DFT results

| compound | space group | functional | a [Å] | c-axis lattice parameter [Å] |
|---|---|---|---|---|
| ordered Cd$_{0.2}$Hg$_{0.8}$Te | I$\bar{4}$ | r²SCAN | 10.38 | 6.589 |
| Sr$_{2}$Ir$_{2}$GaSi | P4mm | r²SCAN | 4.242 | 7.743 |